antipolar orthorhombic (Pbca) Hf0.5Zr0.5O2 with Ce on 6.25% of the cation sites, stress-free, one quasi-random Hf15Zr15Ce2O64 cell | HSE06 on r2SCAN+rVV10 geometries (remark: not checked against measurements) | energy referenced to the polar Pca21 structure: -6.5 meV per formula unit
vacancy-compensated antipolar Pbca-Hf0.5Zr0.5O2 (3.12 cation% La, 3.12 cation% Al, 1.56% of O sites vacant), fully relaxed Hf15Zr15LaAlO63 supercell, one special quasi-random structure | r2SCAN (remark: not checked against measurements) | energy referenced to the polar Pca21 structure: -14.2 meV per formula unit
HfO2 with the monoclinic P21/c structure, Er acceptors on 18.8% of the cation sublattice, O-site vacancies (4.69%) providing charge compensation, fully relaxed Hf26Er6O61 supercell, one special quasi-random structure | r2SCAN (remark: not checked against measurements; the polar phase is strongly distorted) | energy referenced to the polar Pca21 structure: -21.4 meV per formula unit
non-polar orthorhombic (Pbcn) HfO2 with Y on 3.12% of the cation sites and Nb on 3.12% of the cation sites, stress-free, one quasi-random Hf30YNbO64 cell | r2SCAN+rVV10 (remark: not checked against measurements) | energy referenced to the polar Pca21 structure: 63.9 meV per formula unit